{"formula": "amorphous In-Ga oxide (In:Ga = 1:5)", "case": "O atom (neighbours Ga at 1.86 Å (which has 4 O), Ga at 1.91 Å (4 O), Ga at 2.03 Å (4 O); 1.69 Å from the defect) at an O vacancy (charge +2; the missing O was bonded to 3 Ga; nearest metals Ga at 2.2 Å, Ga at 2.3 Å, Ga at 2.3 Å, Ga at 3.4 Å and In at 3.4 Å)", "xc": "r²SCAN with a full core hole", "remark": "such values missed their lab check; a learned potential made the glass", "O K-edge XAS onset shift vs. the same atom in the defect-free structure [eV]": 0.33, "ΔE_centroid (O K-edge XAS, relative to the same atom without the defect) [eV]": -0.33}
{"formula": "glassy phosphosilicate network of composition Si₃₂P₄O₇₄ with 0.125 P atoms per Si", "case": "reaction Si-O + H2S → Si-SH + H-O of one molecule with one Si-O bond, at one 1.61 Å bond picked as typical, with the attacked Si bonded to 4 O, and the leaving O to 2 Si at an angle of 158° to the bond", "xc": "rev-vdW-DF2 on r²SCAN+rVV10 geometries", "remark": "not checked against measurements; the glass is a bond-switching model", "E(pre-reaction complex) − E(empty glass) − E(free molecule) [eV]": -0.14}
{"formula": "monoclinic HfO2", "sg": "P21/c", "case": "Ba on Hf's site next to S on O's site, charge -1, spin 1/2, on the O site with 3 Hf at a mean 2.08 Å, about C1 symmetry, nucleus: Hf with 6 O at 2.00 to 2.22 Å and 1 S at 2.51 Å, 2.51 Å from the atom with the most spin", "xc": "DD-PBE0 on HSE06 geometries", "remark": "this charge is never the stable one", "site spin magnetisation (Voronoi-cell integration) [electrons]": 0.005}
{"formula": "amorphous Al2O3 with 7.2 OH per nm²", "case": "surface O atom (bonded to H and 2 Al; donating an H bond to O; 2.5 Å below the adsorbate-free surface's top heavy atom) beside intact adsorbed W(CO)6, coverage 0.90 per nm²", "xc": "r²SCAN on r²SCAN+rVV10 geometries", "remark": "one small patch, and a learned potential made the glass; the surface is metastable, as it has a lower form; a bond of the surface opens", "Bader charge on O in the ground state [e]": -1.57, "QTAIM charge of O in the presence of the core hole, including the hole's charge [e]": -0.90}
{"formula": "4H-SiC", "sg": "P6₃mc, No. 186", "case": "pair made of a Si antisite on the C site and substitutional Ga on the Si site, in its lowest form at each charge", "xc": "r2SCAN", "remark": "the pair may not be bound; not checked against measurements", "lowest principal elastic dipole moment at charge -1 and EF = Ev (positive sign: defect expands the lattice) [eV]": 24.5, "middle principal elastic dipole moment at charge -1, Fermi level at VBM (sign convention: positive expands the crystal) [eV]": 26.9, "largest principal value of the elastic dipole tensor in charge state -1 with the Fermi level at the VBM (positive for lattice expansion) [eV]": 31.2}
{"formula": "amorphous indium gallium zinc oxide with an atomic ratio of In:Ga:Zn = 3:1:2", "case": "O atom (bonded to 2 In and 2 Zn; 3.78 Å from the defect) at an O vacancy with one H 2.1 Å away (charge -1; as H on metal; the missing O was bonded to 3 In; the metals nearest to the vacant site are In at 1.8 Å, In at 2.1 Å, In at 2.5 Å, In at 3.7 Å and In at 3.7 Å)", "xc": "HSE06 on r²SCAN geometries", "remark": "such values missed their lab check; a learned potential made the glass; the structure isn't a minimum in HSE06; it may ionize in a larger cell; metals trap two of the electrons, and in HSE06 such forms are almost never as stable as charge +1", "¹⁷O quadrupole coupling C_Q (eQV_zz/h) [MHz]": 2.61}
{"formula": "OH-terminated α-cristobalite SiO₂(101) with 4.9 single Si-OH groups per nm²", "case": "band of the O-H stretch of hydrogen-bonded OH bonded to Si (the higher in wavenumber of 2 such; one mode per cell) at the reacting site after the step O-H* + SiMe3(OEt) → O-SiMe2(OEt)* + CH4, 1.6 nm² cell", "xc": "r²SCAN+rVV10", "remark": "the product may have lower forms", "avg. bond length (stretching bonds) [angstrom]": 0.973, "Cartesian spring constant between the bonded atoms along the internuclear axis [eV/Å²]": 43.9, "length of the H···O hydrogen bond [angstrom]": 1.91}
{"formula": "single S-for-Ta substitution 3.7 Å deep in the N-terminated ε-TaN(101̄1) slab", "xc": "rev-vdW-DF2", "remark": "this method missed its lab check on pure metals; metastable, as a structure with a displaced host atom lies over 1 eV lower", "incorporation energy of S in place of Ta (vs. gaseous H₂S less H₂ for S, crystalline Ta for the removed atom) [eV]": 7.02}
{"formula": "reaction Rh(acac)(cod)* → Rh(acac)* + cod* on Rh(111) precovered with 15.9 Zn per nm²", "case": "1.57 nm² cell, acac: acetylacetonate, cod: 1,5-cyclooctadiene", "xc": "harmonic transition-state theory on r²SCAN+rVV10//rev-vdW-DF2", "remark": "the same calculation in rev-vdW-DF2 missed its lab check on clean surfaces' barriers; only an estimate, as no saddle converged; the slab's lower magnetic state isn't used; may be too fast, as any rise to the separated fragments isn't counted", "base-10 logarithm of the forward reaction rate constant in s⁻¹ at 200 °C": 0.3, "base-10 logarithm of the forward reaction rate constant in s⁻¹ at 300 °C": 2.8, "base-10 logarithm of the forward reaction rate constant in s⁻¹ at 400 °C": 4.5, "log10 of the reaction probability per incident gas molecule at 300 °C": -6.5}
{"formula": "amorphous Ga-Zn-O with Ga:Zn = 5:1", "case": "Ga atom (bonded to 4 O; 2.54 Å from the defect) at interstitial H (charge +1; as a hydroxyl; nearest metals Ga at 2.4 Å, Ga at 2.5 Å, Ga at 2.5 Å, Zn at 3.0 Å and Ga at 3.1 Å)", "xc": "LAK on r²SCAN geometries", "remark": "such values missed their lab check; a learned potential made the glass", "C_Q (e²qQ/h) of ⁷¹Ga [MHz]": 24.0}
{"formula": "Ir", "sg": "Fm-3m", "case": "free-standing 2.15 nm diameter [110] nanowire, 69 atoms per repeat, 300 K, current along the wire", "xc": "r2SCAN", "remark": "not checked against measurements", "conductance in the ballistic limit (Fermi energy shifted by -0.2 eV) [G₀]": 70.2, "conductance in the ballistic limit (Fermi energy shifted by -0.1 eV) [G₀]": 73.4, "conductance in the ballistic limit (Fermi energy shifted by +0.1 eV) [G₀]": 65.4, "conductance in the ballistic limit (Fermi energy shifted by +0.2 eV) [G₀]": 66.8}
{"formula": "diamond cubic Si", "sg": "Fd3̄m, No. 227", "case": "pair made of a substitutional Te dopant and a substitutional Al dopant, net spin 0 μB at charge +1 and 1 μB at charge 0", "xc": "HSE06", "remark": "depends on the cell's size; such energies were too low in their lab check", "vertical absorption energy for exciting an electron from the defect at charge 0 to the conduction band [eV]": 0.10, "vertical emission energy for radiative capture of a hole by the defect in charge state 0 [eV]": 1.04, "optical ionization energy (vertical) for hole detrapping from charge +1 [eV]": 1.09}
{"formula": "Ni", "sg": "Fm3̄m, No. 225", "case": "freestanding 1.84 nm (110) film, 15 atomic layers, 300 K, current along [1-10]", "xc": "PBEsol", "remark": "not checked against measurements", "ballistic-limit G/W [G₀/nm]": 36.3, "Sharvin conductance per unit area [×10¹⁵ S/m²]": 1.53, "ballistic conductance per unit area relative to bulk": 0.804, "CRTA conductivity divided by the bulk value at identical τ": 0.796, "relative contribution of the majority spin channel to the total ballistic conductance [%]": 34}
{"formula": "zinc-blende GaAs", "case": "pair made of the H interstitial and substitutional Mg on the Ga site, charge -1, spin 1/2, about Cs symmetry, nucleus: As with 4 Ga at 2.44 to 2.46 Å, 5.73 Å from the atom with the most spin", "xc": "HSE06", "remark": "this charge is never the stable one; not fully relaxed", "⁷⁵As NQCC [MHz]": -7.27, "electric field gradient asymmetry parameter": 0.24, "site spin magnetisation (Voronoi-cell integration) [electrons]": 0.063, "s contribution to the site's PAW-sphere spin magnetisation [electrons]": 0.009, "Np↑ − Np↓ in the atom's PAW sphere [electrons]": 0.022, "integrated d spin density inside the atomic PAW sphere [electrons]": 0.002}
{"formula": "wurtzite ZnO", "sg": "P6₃mc, No. 186", "case": "pair made of substitutional S on the O site and substitutional Ag on the Zn site, charge 0, nearly C3v symmetry, local vibrational mode: the 2nd highest of 3, in a phonon gap", "xc": "r2SCAN", "fraction of the mode's kinetic energy localized on the defect's S atom": 0.74, "kinetic energy fraction of the mode localized on the larger contributor of the 2 Zn neighbors at 2.26 Å from the defect S": 0.11, "fraction of the mode's kinetic energy on a Zn atom 2.26 Å from the defect's S atom (smaller fraction of 2 such atoms)": 0.10, "angle of the mode eigenvector to the crystallographic c axis at the defect's sulfur atom [deg]": 85}
{"formula": "the reaction AlH3(N(CH3)3)* → AlH2(N(CH3)3)* + H* on Ru(0001) precovered with 9.8 O per nm²", "case": "1.02 nm² cell", "xc": "harmonic transition-state theory on RPBE//rev-vdW-DF2", "remark": "the layer rearranges into a higher form than its reference, and a lower one may exist; any barrier to entering the layer is left out; may be too fast, as any rise to the separated fragments isn't counted", "log10(sr) at 300 °C, with sr the reactive sticking coefficient without blocking by the layer": 0.0}
{"formula": "amorphous indium gallium zinc oxide with an atomic ratio of In:Ga:Zn = 5:1:3", "case": "In atom (bonded to 5 O; 3.24 Å from the defect) at interstitial H (charge -1; as H on metal; nearest metals Zn at 1.7 Å, In at 1.9 Å, Zn at 2.5 Å, Ga at 2.9 Å and In at 3.2 Å)", "xc": "r2SCAN", "remark": "such values missed their lab check, which had only other elements; a learned potential made the glass; usually not the lowest form at this charge", "QCC C_Q for In-115 [MHz]": -190, "quadrupolar asymmetry parameter ηQ": 0.51}
{"formula": "the gas-phase protolysis ScCl2F + HF → ScClF2 + HCl", "xc": "PBE0-D3(BJ)//ωB97X-D3(BJ)", "remark": "the same calculation in ωB97M-V missed its lab check on transition metals' reaction enthalpies", "molar reaction enthalpy ΔrH at T = 298 K [kJ/mol]": -15.0}
{"formula": "interstitial O near the interface of monoclinic HfO2(001) on amorphous SiO2", "case": "0.3 Å into the monoclinic HfO2 from interface 2, bonded to 2 Si at charge +2, bonded to 2 Si at charge -2", "xc": "HSE06", "remark": "one site in one model; the defect moves or rebonds away from this site; this method missed its lab check; includes rebonding", "ΔQ between the relaxed geometries of charge states 0 and -2 [amu^½ Å]": 9.5}
{"formula": "a 5-atom Al cluster on β-Si3N4(10-10) with 4.5 NH2 and 4.5 NH per nm²", "case": "unreacted with the surface", "xc": "PBEsol", "remark": "the same calculation in r2SCAN+rVV10 missed its lab check; the flat form isn't level", "energy of the non-flat (heaped or upright) geometry referenced to the flat-lying geometry [eV]": -0.36}
{"formula": "amorphous Ga2O3", "case": "O atom (bonded to 3 Ga; 3.86 Å from the defect) at interstitial H (charge +1; as a hydroxyl; nearest metals Ga at 2.3 Å, Ga at 2.6 Å, Ga at 2.7 Å, Ga at 2.7 Å and Ga at 2.9 Å)", "xc": "LAK on r²SCAN geometries", "remark": "such values missed their lab check; a learned potential made the glass", "¹⁷O quadrupole coupling C_Q (eQV_zz/h) [MHz]": 4.59}
{"formula": "amorphous indium gallium zinc oxide with an atomic ratio of In:Ga:Zn = 3:2:1", "case": "O atom (bonded to 2 In and 1 Ga at 2.00 to 2.18 Å), defect-free, quenched sample 8", "xc": "HSE06 on r²SCAN geometries", "remark": "such values missed their lab check; a learned potential made the glass", "¹⁷O quadrupole coupling C_Q (eQV_zz/h) [MHz]": 5.18}
{"formula": "tin-doped HfO₂ in the polar Pca2_1 phase, Sn on 6.25% of cation sites", "case": "(001) film at -2% biaxial strain, one quasi-random Hf30Sn2O64 cell, uniform polarization reversal through the tetragonal structure", "xc": "r2SCAN", "remark": "the same calculation in r2SCAN+rVV10 missed its lab check; real films switch at far lower fields", "intrinsic switching field from the maximum slope of the energy path, forward [MV/cm]": 18.5, "intrinsic switching field from the maximum slope of the energy path, backward [MV/cm]": 21.6}
{"formula": "bare monoclinic ZrO2(-111)", "case": "ordered monolayer of the phosphonic acid C7H9O3P (R-PO(OH)2 → RPO3H* + H*, R = benzyl, H* on a surface anion), 4.51 molecules per nm², 2 per cell", "xc": "optB88-vdW on rev-vdW-DF2 geometries", "remark": "this kind of calculation missed its lab check; such changes were mostly too negative; a proton has passed between the heads, so the equation gives their average form", "work function change upon coating (vacuum level shift, no band bending) [eV]": -0.83}
{"formula": "gas-phase protonolysis TS for Si(OCH₃)₄ + HCOOH → Si(OCH₃)₃(OCHO) + CH₃OH", "case": "singlet path", "xc": "ωB97X-D3(BJ)", "incipient H–O bond distance [angstrom]": 1.03, "Mayer bond order of the developing hydrogen–oxygen bond": 0.76}
{"formula": "Ag at the coincidence interface of Mo(110) with N-terminated TiN(111)", "case": "one solute atom per 0.98 nm², matched at 14:13 surface cells, rotated by 0.8°, TiN strained by 0.2% and -2.7%", "xc": "PBEsol", "remark": "not checked against measurements; an idealized interface, with no sites tried inside the TiN", "E_seg,min (from a bulk Mo substitutional site, negative if bound) [eV]": -0.49}
{"formula": "rutile SnO₂", "sg": "P4₂/mnm, No. 136", "case": "substitutional Pd on the Sn site, net spin 1 μB at charge +1 and 0 μB at charge 0", "xc": "HISS", "remark": "such values missed their lab check", "lattice relaxation energy in charge state +1, starting from the relaxed structure of charge state 0 [eV]": 1.11, "Huang–Rhys factor in charge state +1, starting from the geometry of charge state 0": 34, "effective mode energy in charge state +1, one-dimensional +1/0 configuration coordinate [meV]": 28, "lattice relaxation energy in charge state 0, starting from the relaxed structure of charge state +1 [eV]": 1.18, "Huang–Rhys factor in charge state 0, starting from the geometry of charge state +1": 31, "effective mode energy in charge state 0, one-dimensional +1/0 configuration coordinate [meV]": 33}
{"formula": "Ca single atom on pristine 1H-phase MoSe₂ monolayer, free-standing", "xc": "r²SCAN+rVV10", "remark": "not checked against measurements; assumes that the spin changes freely", "trans-sheet penetration energy barrier measured from the as-landed position [eV]": 3.95}
{"formula": "a Ga vacancy with added 3 H near the interface of amorphous SiO2 on amorphous InGaZnO4", "case": "2.6 Å into the amorphous InGaZnO4 from interface 1", "xc": "r2SCAN", "remark": "one site in one model; one charge is only metastable; the glass itself may hold the carrier; the passivant doesn't stay bonded at the defect; includes a wider rearrangement of the stack; an unsure charge correction; the same calculation in HSE06 missed its lab check", "trap energy ET − EV for the +5/+2 transition, with respect to the a-InGaZnO₄ valence band [eV]": -0.07, "trap energy ET − EV for the +4/+2 transition, with respect to the a-InGaZnO₄ valence band [eV]": -0.30}
{"formula": "luzonite-type Ga₃AlAs₄", "case": "substitutional Li on the Al site, an ordered alloy", "xc": "DD-RSH-CAM", "remark": "not converged with the cell's size", "(-1/-2) level relative to the valence band maximum [eV]": 0.31, "(-1/-2) level's depth below the conduction band minimum [eV]": 1.58}
{"formula": "C diffusion along the coincidence interface of Ru(0001) with two sheets of graphene", "case": "matched at 13:16 surface cells, rotated by 13.9°, graphene strained by -1% and -1%", "xc": "RPBE+D4", "remark": "the same calculation in r2SCAN missed its lab check; an idealized interface; its electronic state is unsure; its dispersion energy is unsure", "C_i migration barrier, [21̄1̄0] direction [eV]": 1.05, "C_i migration barrier, [011̄0] direction [eV]": 1.05}
{"formula": "pristine (100) face of MgO", "case": "ordered monolayer of the sulfonic acid C8H18O3S (R-SO3H → RSO3* + H*, R = octyl, H* on a surface anion), 3.79 molecules per nm², 1 per cell", "xc": "rev-vdW-DF2", "remark": "this kind of calculation missed its lab check; such changes were mostly too negative", "work function change upon coating (vacuum level shift, no band bending) [eV]": 0.81}